Computed values

r²SCAN+rVV10 gives the (010) surface of Hg8Bi [P-1] a work function of 4.30 eV. r²SCAN+rVV10 predicts that the (11-1) surface of Hg2Cd2TeSe3 [C2] has a γ_surf of 0.35 J/m². HSEsol predicts that Ba₇B₄S₁₃ [C2/c, no. 15] has a formation energy per atom of -1.68 eV atom⁻¹. r²SCAN+U predicts that ZnNiGe2O6 [R3] has a calculated minimum vertical gap between the valence and conduction bands of 3.52 eV. strained cells' levels (r²SCAN, without spin-orbit coupling) gives arsenic trisulfide [Pnma, no. 62] a deformation potential constant E1 for electrons of 2.7 eV. Boltzmann equation in r²SCAN+rVV10 predicts that SnHgAs₂ [I4̄2d, no. 122] has a fraction of the phonon thermal conductivity carried by interband tunneling at 300 K (r2SCAN BTE) of 8.10 % and a mean relative phonon linewidth at 300 K (BTE, r2SCAN) of 2.63 %. phonons alone in r²SCAN, at 300 K gives CoTh₂C [Cmcm, no. 63] an electron mean free path λ at 300 K (r2SCAN) of 4.1 nm. r²SCAN predicts that Ti₃HfN₄ [Pm3̄m, no. 221] has a r²SCAN fraction of the positive part of CTE(300 K) compensated by modes with γi < 0 of 0.00 %, an αV/3 at 300 K (r2SCAN, full QHA) of 8.7 ×10⁻⁶ K⁻¹ and a thermal stress σth per kelvin on Si (α from r2SCAN) of 3.42 MPa/K. HSE06 gives Al₇GaO₁₂ [R3̄, no. 148] a calculated band-gap energy of 7.41 eV. r²SCAN predicts that Zr₅Sb₃S [P6₃/mcm, no. 193] has a magnetic moment of 0.00 μB/atom. r²SCAN+U predicts that PbCo₂H₃P₃O₉ [R3m, no. 160] has a bulk modulus B0 of 79 GPa. r²SCAN+rVV10 gives CdSbAs [R3m] a bulk modulus B0 of 48 GPa.